At the DFT (PBEsol) level, Mg4SeO3 [Pm-3m, no. 221] (remark: doubtful: the cell and its end members may not have kept one structure) shows a formation energy referenced to the Fm-3m phases of MgO and MgSe of 518.2 meV per atom.
According to r2SCAN meta-GGA, Mg4Se3O [Pm-3m, no. 221] (remark: doubtful: the cell and its end members may not have kept one structure) has a formation energy referenced to the Fm-3m phases of MgO and MgSe of 369.2 meV per atom.